1. Co5Ni3 (Cmmm), +2.25% uniaxial strain along [100]: DFT-PBEsol magnetic moment 1.26 μB/atom
2. ordered LaCoZn<sub>0.5</sub>Cd<sub>0.5</sub> (P-3m1), on the lattice of La2Pd2ZnCd: r2SCAN+rVV10 magnetic moment 0.33 μB/atom